Simulation summary

According to r²SCAN, Co4NiIr3 [C2/m, monoclinic] has an on-site magnetic moment m_Ni of 0.81 Bohr magnetons.
At the r²SCAN level, Mo2CoPt8 [C2/m, monoclinic] shows an on-site magnetic moment m_Mo of -0.07 Bohr magnetons and an on-site magnetic moment m_Co of 2.20 Bohr magnetons.
At the r2SCAN+rVV10 level, CsLiOsCl6 [P312, trigonal] shows an on-site magnetic moment m_Os of 1.20 Bohr magnetons and an on-site magnetic moment m_Cl of 0.05 Bohr magnetons.
According to r²SCAN, LiAm(CN2)2 [P21/m, monoclinic] has an on-site magnetic moment m_Am of 5.61 Bohr magnetons.
According to r2SCAN+rVV10, NaTlPaCl6 [P-31c, trigonal] has an on-site magnetic moment m_Pa of 0.93 Bohr magnetons.
According to r²SCAN, Ag3Mn3TiS8 [R-3m] has an on-site magnetic moment m_Ag of -0.05 Bohr magnetons, an on-site magnetic moment m_Mn of 3.85 Bohr magnetons and an on-site magnetic moment m_Ti of 0.21 Bohr magnetons.
At the r2SCAN+U level, K2UCl5 [Pnma, orthorhombic] shows an on-site magnetic moment m_U of 2.73 Bohr magnetons.
According to r²SCAN, TiNb2Zn6 [P6/mmm, hexagonal] has an on-site magnetic moment m_Ti of 0.14 Bohr magnetons.